[TASK] Ga on Al's site near the interface of Al2O3 on Al0.25Ga0.75N(0001), 0.9 Å into the amorphous Al2O3 from interface 2, the N face, (000-1), of Al0.25Ga0.75N against Al2O3, at a site bonded to 1 N + 3 O (remark: one site in one model; one charge is only metastable; the glass itself may hold the carrier; the same calculation in HSE06 missed its lab check): defect transition level (+1/0) above EV of Al0.25Ga0.75N = -0.93 eV
[DFT-HSE06] an N vacancy near the interface of SiO2 on the polar faces of Al0.25Ga0.75N, 5.8 Å into the Al0.25Ga0.75N from interface 2, the N face, (000-1), of Al0.25Ga0.75N against SiO2, at a site bonded to 2 Al + 2 Ga (remark: one site in one model; a metastable level; includes a wider rearrangement of the stack; not converged with the cell's size; an unsure charge correction; this method missed its lab check): defect transition level (+3/+2) above EV of Al0.25Ga0.75N = 0.91 eV, thermodynamic transition level (+3/+2), energy below the conduction band edge of Al0.25Ga0.75N = 2.81 eV, thermodynamic transition level ε(+3/+2) relative to the valence band maximum of amorphous SiO2 = 1.87 eV, EC − Et (+3/+2, a-SiO2) = 5.60 eV
[HISS] an N vacancy near the interface of Si3N4 on the polar faces of Al0.25Ga0.75N, 5.5 Å into the amorphous Si3N4 from interface 1, the metal face, (0001), of Al0.25Ga0.75N against Si3N4, at a site bonded to 3 Si (remark: one site in one model; a metastable level in HSE06; the defect moves or rebonds away from this site; the same calculation in HSE06 missed its lab check): defect transition level (+1/0) above EV of Al0.25Ga0.75N = 3.72 eV, defect transition level (0/-1) above EV of Al0.25Ga0.75N = 2.27 eV